NbC (space group Fm3̄m), vacancy-mediated migration of Re, Nb-site substitutional–vacancy pair, vacancy also on the Nb site; RPBE on r2SCAN geometries (remark: not checked against measurements; the ideal crystal is unstable in this method; activation energies built on it missed their lab check); migration energy for three-dimensional diffusion: 4.28 eV; highest saddle-point energy for solute jumps, relative to the most stable solute–vacancy pair: 3.55 eV
sulfur diffusing through bulk copper; RPBE+D4 (remark: the same calculation in r2SCAN missed its lab check); sum of migration energy and any defect formation energy: 2.06 eV
Si, substitutional Al next to substitutional Al, spin magnetic moments of 0 and 1 μB in charge states 0 and -1, respectively; HSE06 (remark: such values missed their lab check); Franck–Condon relaxation energy in charge state 0 after a vertical transition from charge state -1: 0.21 eV; Huang-Rhys parameter for charge state 0, from the relaxed geometry of charge state -1: 8.6; effective phonon energy ħΩ in charge state 0, along the 0/-1 configuration coordinate: 24 meV; Franck–Condon relaxation energy in charge state -1 after a vertical transition from charge state 0: 0.31 eV; Huang-Rhys parameter for charge state -1, from the relaxed geometry of charge state 0: 8.8; effective phonon energy ħΩ in charge state -1, along the 0/-1 configuration coordinate: 36 meV
amorphous In-Ga oxide (In:Ga = 1:5), O atom (bonded to 3 Ga; 3.74 Å from the defect) at an O vacancy holding two H (charge +2; as one H on metal and a hydroxyl; the missing O was bonded to 1 In and 2 Ga; nearest metals Ga at 1.8 Å, Ga at 1.9 Å, In at 2.5 Å, Ga at 3.2 Å and Ga at 3.6 Å); r²SCAN (remark: such values missed their lab check; a learned potential made the glass); NQCC C_Q for ¹⁷O: 5.68 MHz; asymmetry parameter of the nuclear quadrupole interaction: 0.56
SiO₂ (amorphous, 4.1 surface OH per nm²), C atom (in C2H8NSi; bonded to 3 H and C) of the adsorbed product of the step O-SiH2(NEt2)* → O-SiH2(NHEt)* + CH2=CH2 (earlier: SiH2(NEt2)2 binds at O-H and loses NEt2 as HNEt2), adsorbed at an areal density of 0.69/nm²; r2SCAN+rVV10 (remark: one small patch, and a learned potential made the glass; the surface is metastable, as it has a lower form; the product may have lower forms); bond length d(C-H): 1.09 Å; bond length d(C-C): 1.52 Å; vertical position with respect to the top non-H surface atom prior to adsorption: -0.7 Å
hexagonal La₂O₃ (space group P3̄m1), La-site Ni, spin magnetic moments of 4 and 3 μB in charge states +1 and 0, respectively; DD-r2SCAN (remark: the same atoms are lower as another defect; such values missed their lab check); emission FWHM at 0 K for electron capture in charge state +1: 0.48 eV
dissociation of adsorbed Si₂H₆ to adsorbed SiH₃SiH₂ and H on Ir(211) with 1.6 preadsorbed acetylacetonate ligands per nm², 1.82 nm² cell, acac: acetylacetonate; RPBE//rev-vdW-DF2 (remark: the layer has a lower arrangement that the search missed; the search may have missed a lower arrangement of the layer; the saddle is mainly another motion than the bond's breaking; a reactant or product has no intact minimum); transition-state energy referenced to the vapor-phase reactant: 0.48 eV
Mg3CdTe4 (space group P-43m), Pt on Mg's site, an ordered alloy; r2SCAN+rVV10 (remark: this charge state isn't settled); net atomic charge of Pt from Bader analysis, defect charge state +2: -0.29 e; net atomic charge of Pt from Bader analysis, defect charge state +1: -0.26 e; net atomic charge of Pt from Bader analysis, defect charge state 0: -0.25 e
SiH₃OC(CH₃)(CHC(CH₃)(O))* → SiH₃* + acac* on Ru(101̄1), acac: acetylacetonate; optB88-vdW//rev-vdW-DF2 (remark: the same calculation in rev-vdW-DF2 missed its lab check; a lower, chelated state may have been missed; the path may rise further; it probably has a faster way to split; only an estimate, as no saddle converged; the top lies below the separated reactants or products); ETS − EIS, with the adsorbed reactant as initial state: -0.01 eV
reaction AlH(CH₃)₂* → AlH(CH₃)* + CH₃* on the Al termination of θ-CuAl₂(001) precovered by hfac at 2.2 per nm², 1.83 nm² cell, hfac: hexafluoroacetylacetonate; harmonic transition-state theory on r2SCAN+rVV10//rev-vdW-DF2 (remark: the same calculation in rev-vdW-DF2 missed its lab check on clean surfaces' barriers; the layer rearranges into a lower form than its reference; the surface itself rearranges; counts from the reactant's rearranged layer; the search may have missed a lower arrangement of the layer); base-10 logarithm of the per-site reverse rate constant in s⁻¹ at 300 °C and unit coverages: 8.1
a-In-Zn-O (cation ratio In:Zn = 1:2), O atom (neighbours In at 2.05 Å (which has 4 O), In at 2.20 Å (6 O), In at 2.45 Å (6 O), In at 2.49 Å (6 O); 2.19 Å from the defect) at an O vacancy (charge +2; the missing O was bonded to 2 In and 2 Zn; nearest metals In at 2.2 Å, Zn at 2.2 Å, In at 2.3 Å, Zn at 2.8 Å and Zn at 3.4 Å), spectral broadening 1 eV, measured ZnO peak used as the energy calibration standard; r2SCAN with half a core hole (remark: not checked against measurements; a learned potential made the glass); O K-edge absorption cross section at the 1st of 2 peaks: 1.21 Mb; cross section at the 2nd of 2 maxima in the O K-edge NEXAFS: 0.86 Mb
monoclinic ZrO2 (space group P21/c), Cr on Zr's site, charge +1, spin 1/2, about C1 symmetry, nucleus: O with 1 Cr at 1.62 Å and 2 Zr at 2.43 to 2.58 Å, 1.62 Å from the atom with the most spin; PBEsol on HSE06 geometries; isotropic ¹⁷O HFCC: 5.08 MHz; uniaxial hyperfine constant b of the oxygen-17 nucleus (A∥ = a + 2b): -4.31 MHz; ¹⁷O quadrupole coupling constant: 0.69 MHz; local spin population from Voronoi analysis: -0.087 electrons
amorphous In-Ga-Zn oxide (In:Ga:Zn = 1:4:1), Zn atom (bonded to 5 O; 3.99 Å from the defect) at an O vacancy (charge 0; the missing O was bonded to 3 Ga and 1 Zn; nearest metals Ga at 1.4 Å, Ga at 1.8 Å, Ga at 2.4 Å, Zn at 2.5 Å and Ga at 3.7 Å); r²SCAN (remark: not checked against measurements; a learned potential made the glass; with the core hole its sign may differ); initial-state Zn 1s core-level shift (CLS) from the mean Zn binding energy in the defect-free film: -0.49 eV; defect-induced initial-state shift in the Zn 1s binding energy of the same atom: -0.08 eV
4H-SiC(0001), with one OH on each top Si atom, band of the O-H stretch of hydrogen-bonded OH bonded to Si (the highest in wavenumber of 3 such; 3 modes per cell) at the reacting site after the step O-H* + HfCl4 → O-HfCl3* + HCl, 1.0 nm² cell; rev-vdW-DF2 (remark: not checked against measurements; an idealized termination; the product may have lower forms); IR intensity per cell with the field normal to the surface: 21 km/mol
N diffusion along the Σ13 (431)[1̄11] STGB in bcc Mo; PBEsol (remark: the same calculation in r2SCAN missed its lab check); relative stability of substitutional N (energy above the lowest-energy N state there): 0.68 eV; energy of N in the interstitial position above its ground-state configuration there: 0.00 eV
amorphous In-Ga-Zn-O (In:Ga:Zn = 5:1:3), O atom (bonded to 2 In and 1 Ga; 3.08 Å from the defect) at an O vacancy holding one H (charge +1; as H on metal; the missing O was bonded to 2 In and 2 Zn; nearest metals Zn at 1.9 Å, Zn at 2.0 Å, In at 2.2 Å, In at 2.4 Å and Ga at 3.3 Å); LAK on r2SCAN geometries (remark: such values missed their lab check; a learned potential made the glass); NQCC C_Q for ¹⁷O: 2.93 MHz
substitutional Sc at the Al site 2.7 Å below the Al-terminated γ-TiAl(110) surface, Miller indices refer to the four-atom cell; r2SCAN+rVV10 on rescaled rev-vdW-DF2 geometries (remark: the same calculation in rev-vdW-DF2 missed its lab check on pure metals; the slab may have a lower magnetic state); Sc-for-Al substitution energy vs. solid scandium and aluminum: 1.70 eV; impurity segregation energy, E(this site) − E(same site type 5.5 Å deep): -0.07 eV
zinc-blende ZnS, Zn-site Au, charge -1, atom: S with 3 Zn at 2.28 Å and 1 Au at 2.48 Å, 2.5 Å from the defect; PBEsol ΔSCF on r2SCAN geometries (remark: such values missed their lab check, which had only other elements); S 2p core-level binding energy shift from the defect-free crystal: -0.70 eV
AlN, Al-site Ge next to Al-site Si, charge +1, spin 1/2, about Cs symmetry, nucleus: Si with 4 N at 1.72 to 1.80 Å, part of the defect, 3.22 Å from the atom with the most spin; HSE06 (remark: this charge is never the stable one); local spin population from Voronoi analysis: 0.024 electrons; p-projected spin magnetization within the atom's PAW sphere: 0.006 electrons; d contribution to the site's PAW-sphere spin magnetisation: 0.006 electrons
the aqueous oxidation of the Ge-Ge bond of GeH(OH)2-GeH3 (a cluster model of germanium) by H2O2 with NH3, 3 further explicit waters, etchant at 1 mol/L, its parts already together, multistep oxidation; ωB97M-V/SMD//B3LYP-D4 (remark: this method missed its lab check; ωB97M-V's barriers for Ge and SiGe are far above those from measured etch rates); free energy of activation ΔG_act (25 °C, max. rise from reactants or any prior minimum): 109.5 kJ mol⁻¹; log10 k (Eyring, per bond, k in s⁻¹, 25 °C, 1 M preassociated etchant): -6.4
the gas-phase dissociative ionization e⁻ + Fe(CO)3(thf) → Fe(CO)2(thf) + CO⁺ + 2 e⁻, thf: tetrahydrofuran; ωB97M-V//ωB97X-D3(BJ) (remark: not checked against measurements; spin-contaminated); 0 K thermochemical threshold energy: 15.51 eV
bare CoSi2(111), ending in a Si-Co-Si trilayer, ordered monolayer of the carboxylic acid C7H6O2 (R-COOH → RCOO* + ½ H2, R = phenyl), 3.28 molecules per square nanometre, with 2 in the computational cell; rev-vdW-DF2; mean count of surface attachment bonds: 2 per molecule; average O(molecule)–Si(surface) bond distance: 1.80 Å; bond distance between the adsorbate O and the surface Co: 2.00 Å
hydroxylated monoclinic HfO2(-111), with 2.3 terminal OH and 2.3 bridging OH per nm², F atom (bonded to C, and to Hf of the surface) of intact adsorbed CH3F, coverage 0.76 per nm²; r2SCAN+rVV10; bond length d(F-C): 1.43 Å; distance from adsorbate F to the bonded surface Hf atom: 2.33 Å; vertical position with respect to the top non-H surface atom prior to adsorption: 0.5 Å
vanadium in place of silicon close to where SiO₂ meets the polar surfaces of the 4H polytype of SiC, 1.3 Å deep in 4H-SiC from interface 2, SiO₂ on the (0001̄) C face, 4-fold C-coordinated site; HSE06 (remark: one site in one model; one charge is only metastable; includes a wider rearrangement of the stack; not converged with the cell's size); Franck–Condon level for -3 → -2 above the valence band top of 4H-SiC: 2.85 eV; reorganisation energy released in charge state -2 after vertical charge transition from -3: 0.51 eV; offset ΔQ of the potential energy minima in the configuration coordinate diagram, -2/-3: 1.3 amu^½ Å